Calculated properties

Calculations on SiPCl in No. 29 with r²SCAN+D4 yield an atomic volume of 23.0 Å3/atom.